DFT results

According to MACE-MPA-0 (machine-learned potential), Na2LaRuO6 [Fm-3m, #225] (remark: doubtful: the cell is unstable against strain in DFT) has a c11 of 198.8 GPa, a c12 of 47.08 GPa and a c44 of -44.80 GPa.